First-principles data

Calculations on a two-dimensional crystal of Cd1 Mo1 O6 Te1 with DFT-PBEsol yield a calculated smallest direct gap of 3.274 eV.